First-principles data

## SnEu2O4 (space group Pbam, No. 55)
r2SCAN meta-GGA results
electrons per atom (filled shells, Eu 5d): 0.9
band centre from the Fermi level (filled shells, Eu 5d): -5.35 eV
electrons per atom (filled shells, Eu 4f): 6.8
band centre from the Fermi level (filled shells, Eu 4f): -0.24 eV
electrons per atom (filled shells, Sn 5s): 0.7
band centre from the Fermi level (filled shells, Sn 5s): -9.18 eV